Computed values

Formula, Symmetry, System, Method, Remark, Ionization energy [eV]
Cd4ZnSeTe4, I-4m2, "(100) surface, 9.0 Å film", r²SCAN, -, 5.55
orthorhombic SnCa2O4, "Pbam, No. 55", "(100) face, film 8.6 angstroms in thickness", HSE12s, -, 6.80
tetragonal AlGaBaTe4, "P4/nbm, No. 125", "(100) face, film 16.8 angstroms in thickness", GGA-PBEsol, -, 5.30
trigonal HgMgTe2, "P3m1, No. 156", "(11-20) face, film 9.2 angstroms in thickness", r²SCAN, -, 5.66
hexagonal CuSrAs, "P63/mmc, No. 194", "(11-20) face, film 6.3 angstroms in thickness", r²SCAN+SOC, -, 3.81
rhombohedral HgNa2K2As2, "R-3m, No. 166", "(0001) face, film 9.4 angstroms in thickness", TM, -, 2.13
trigonal Sb2Te3, "P-3m1, No. 164", "atomically thin sheet, layer count 3", r²SCAN+D3(BJ), -, 4.77
orthorhombic Mo2S3Te, "Pmc21, No. 26", "atomically thin sheet, 1 layer thick", LDA, doubtful, 6.00
orthorhombic Ga2SeS, "Pmn21, No. 31", "atomically thin sheet, 1 layer thick", rVV10, -, 6.11
Sb2SeTe2, P-1, "sheet, 2 layers", rVV10, -, 5.13
rhombohedral AuLaO, "R-3m, No. 166", "(11-20) face, film 10.1 angstroms in thickness", GGA-PBEsol, -, 3.63
monoclinic InCdCsP2, "C2/m, No. 12", "(100) face, film 6.8 angstroms in thickness", rev-vdW-DF2, -, 3.59
monoclinic TeSe5, "C2, No. 5", "(100) face, film 10.5 angstroms in thickness", rev-vdW-DF2, -, 5.86
SrMoF6, I4/m, "(110) surface, 4.3 Å film", r²SCAN, -, 4.81
tetragonal AlGa4P4As, "I-4m2, No. 119", "(100) face, film 5.8 angstroms in thickness", HSE12, -, 5.89
orthorhombic SnPb2S3, "Immm, No. 71", "(100) face, film 4.1 angstroms in thickness", GGA-PBEsol, -, 4.83